ordered Sn₀.₅Ge₀.₂₅Si₀.₂₅ (No. 160) / PBEsol / density of states within about 0.2 eV of the Fermi energy 0.197 states/eV per atom / average electron speed at the Fermi level 4.827 10⁵ m/s